{"compound": "the head-to-tail 90° domain wall on (011) in polar orthorhombic (Pca21) Hf0.5Zr0.5O2", "system": "a twin that exchanges b and c, by the operation (a,c,b), cations ordered in planes that alternate along a", "method": "r²SCAN+rVV10", "mean bond length of Hf (inside a domain) [Å]": 2.144, "mean bond length of Zr (inside a domain) [Å]": 2.159, "mean bond length of Hf (at the wall) [Å]": 2.150, "mean bond length of Zr (at the wall) [Å]": 2.161, "mean bond length of Zr (at the moving wall's transition state) [Å]": 2.177, "mean bond length of Hf (at the moving wall's transition state) [Å]": 2.132}